Calculated properties

| Crystal | Method | Adiabatic detrapping energy of the first captured electron [eV] | Optical ionization energy of the first trapped electron [eV] | Effective correlation energy U [eV] | Eb [eV] |
|---|---|---|---|---|---|
| 3-fold VO beside the dopant in Sr-doped polar HfO2 with Δμ(O) = −4.5 eV | r²SCAN (Freysoldt) | 1.47 | 2.50 | 0.654 | 2.52 |